C10H9ClN4OS in P-1, no. 2 was studied in r2SCAN+rVV10, where its valence-band hole effective mass at an angle of 3° to a equals 6.0 m0 and its hole effective mass at 7° from the normal to the ab plane equals 48 m0. C14H12CoN8 in P-1, no. 2 was studied in r2SCAN+rVV10, where its effective mass of holes in a direction inclined at 14° to [10−1] equals 10 m0, its effective mass of holes in a direction inclined at 20° to [1−11] equals 21 m0 and its hole effective mass mh* at 20° from [010] equals 42 m0. Within r2SCAN, Zn3Ga2Cr12S24 in I-4m2, no. 119 is found to have an effective mass of holes in the a–b plane of 3.5 m0. CsMgInF6 in Imma, no. 74 was studied in r2SCAN, where its m*h,a equals 4.5 m0, its hole effective mass along [010] equals 21 m0 and its hole eff. mass (c direction) equals 23 m0.